Computed values

At the r2SCAN meta-GGA level, the (100) surface plane of orthorhombic hafnium oxide (HfO2) (Pca2_1) (polar orthorhombic structure, axes b < c < a, 15.7 Å slab, cut between atomic planes 0.17 Å apart, with O outermost on both sides, reconstructed in a cell of 7.13 × 7.13 Å, on one of the slab's two faces, for the Hf atom 0.93 Å below the outermost atom) (remark: may depend on the slab's thickness; not fully relaxed) shows a Bader charge of 2.60 e and a shortest Hf-O distance of 1.988 Å. According to PBEsol on HSE06 geometries, Ca on Al's site next to interstitial H in alpha-Al2O3 (R-3c) (charge +2, spin 1, about C1 symmetry, nucleus: O with 4 Al at 1.88 to 2.12 Å and 1 O at 2.14 Å, 7.11 Å from the atom with the most spin) has an isotropic ¹⁷O hyperfine coupling a of -16.5 MHz, an axial ¹⁷O hyperfine coupling b (A∥ = a + 2b) of -29.8 MHz, a quadrupole coupling eQVzz/h of ¹⁷O of -5.85 MHz and a net spin on the atom (in its Voronoi cell) of 0.372 electrons. According to r2SCAN meta-GGA, a defect pair of phosphorus at the silicon position and an interstitial hydrogen atom (P_Si–H_i) in alpha-quartz silica (net spin 1 μB at charge -1 and 0 μB at charge -2, in a metastable form at charge -2) (remark: one charge is never the lowest (negative U); the pair isn't bound at some charges; one vibration describes it poorly; such values missed their lab check) has a Huang Rhys factor (charge -1, from the geometry of charge -2) of 60, an effective phonon energy (charge -1, along the -1/-2 configuration coordinate) of 36 meV, an effective phonon energy (charge -2, along the -1/-2 configuration coordinate) of 22 meV and an emission width at 0 K (hole capture at charge -2) of 0.60 eV. At the ωB97X-D3(BJ) level, the gas-phase transition state leading from Si(OCH3)3(CH2CH2CH3) and cyclic NHSiH2NHSiH2 to Si(OCH3)2(CH2CH2CH3)(NHSiH2NHSiH2OCH3) (singlet path, step 1 of 2; second reactant: a molecular model of a silazane ring of two Si; surface modeled: silicon nitride) shows a Si-O distance (bond that the reaction forms) of 2.07 Å and a Si-O Mayer bond order (bond that the reaction forms) of 0.37. According to RPBE at r²SCAN's lattice, a defect pair of silicon at the zirconium position and silicon at the zirconium position (SiZr–SiZr) in monoclinic zirconia (charge 0, C1 symmetry) has a mean distance from Si to 4 O neighbours (for the defect's Si with the shorter distance to its nearest O, 72-site cell, one k-point) of 1.668 Å and a mean distance from Si to 3 O neighbours (for the defect's Si with the longer distance to its nearest O, 72-site cell, one k-point) of 1.798 Å. According to r²SCAN ΔSCF on r²SCAN+rVV10 geometries, a Pt atom (in C8H13Pt; bonded to 7 C) of the adsorbed product of the step Pt(MeCp)Me3 → Pt(MeCp)Me2* + Me* on bare Rh(111) slab (coverage 1.01 per nm²) (remark: not checked against measurements; the product may have lower forms; a charge-transfer final state, so the main line may lie higher; about the mean of a spin-split line; less sure for a transition metal in a compound) has a core-level Pt 4f7/2 binding-energy shift (relative to Pt bonded to 8 C in gaseous Pt(MeCp)Me3, after adding the adsorbate-free surface's work function) of -2.21 eV and a final-state (screening) part of the Pt 4f7/2 shift (relative to Pt bonded to 8 C in gaseous Pt(MeCp)Me3, after adding the adsorbate-free surface's work function) of -3.22 eV. According to r2SCAN meta-GGA, an In atom (neighbours O at 2.11, 2.13, 2.14 and 2.22 Å; nearest metal Ga at 3.14 Å; 1.69 Å from the defect) with the most spin in its sphere at an O vacancy with one H 3.5 Å away (charge 0; as H on metal; the missing O was bonded to 1 In, 1 Ga and 2 Zn; the metals nearest to the vacant site are In at 1.7 Å, In at 2.2 Å, In at 2.3 Å, Zn at 2.9 Å and Ga at 3.4 Å) in amorphous In-Ga-Zn oxide (In:Ga:Zn = 4:2:3) (remark: a learned potential made the glass; this form is never the stable one in HSE06) has a net s spin on the atom (in its PAW sphere) of 0.074 electrons, a net p spin on the atom (in its PAW sphere) of 0.075 electrons and a net d spin on the atom (in its PAW sphere) of 0.009 electrons. According to HSE06 hybrid DFT, Pt on Si's site next to interstitial F in diamond cubic Si (Fd-3m) (net spin 1 μB at charge 0 and 0 μB at charge -1, in a metastable form at charge -1) (remark: such values missed their lab check) has a relaxation energy (charge 0, from the geometry of charge -1) of 0.15 eV, a Huang Rhys factor (charge 0, from the geometry of charge -1) of 8.8, an effective phonon energy (charge 0, along the 0/-1 configuration coordinate) of 17 meV, a relaxation energy (charge -1, from the geometry of charge 0) of 0.13 eV, a Huang Rhys factor (charge -1, from the geometry of charge 0) of 8.3 and an effective phonon energy (charge -1, along the 0/-1 configuration coordinate) of 16 meV. At the HSE06-D3(BJ)//r²SCAN+rVV10 level, the reaction LaH* + Cl* + H2(g) → LaH2* + HCl(g) at a top La atom (originally bonded to 8 Cl) on (10-10) LaCl3 (1.96 nm² cell) (remark: not checked against measurements) shows a reaction energy of the ligand's uptake of 2.24 eV. At the DFT (PBEsol) level, off-center H on the Si site in hexagonal vanadium disilicide (VSi2) (P6_222) (remark: not checked against measurements) shows a formation energy relative to that of H's most stable site (extreme V-rich limit, where a native defect costs no energy) of 0.54 eV. At the LAK ΔSCF on r²SCAN geometries level, an O atom (bonded to 2 Al at 1.66 to 1.70 Å with an angle of 145°; 4.0 Å into the amorphous Al2O3 from the electrode's outer plane) in a stack of amorphous Al2O3 between Pt(111) electrodes (remark: atoms' shifts narrowly missed their lab check; one small model of the interface; the oxide's binding energies are probably too high) shows a core-level O 1s binding energy (from the Fermi level, calibrated to one measured line) of 529.77 eV. At the r²SCAN on HSE06 geometries level, a defect pair of boron at the carbon position and boron at the silicon position (BC–BSi) in 3C-silicon carbide (3C polytype, charge -1, spin 1/2, about C3v symmetry, nucleus: B with 3 C at 1.70 Å, part of the defect, 2.06 Å from the atom with the most spin) (remark: in a test radical the isotropic part was over 25% off the all-electron value) shows an isotropic ¹¹B hyperfine coupling a of 23.6 MHz and an axial ¹¹B hyperfine coupling b (A∥ = a + 2b) of 17.9 MHz.